Computed values

La3Rh2B2N3 (I4/mmm) by r²SCAN => average volume per atom 15 Å³/atom
Sc$_{8}$As$_{3}$PSe$_{3}$ (No. 166) by r²SCAN => average volume per atom 21 Å³/atom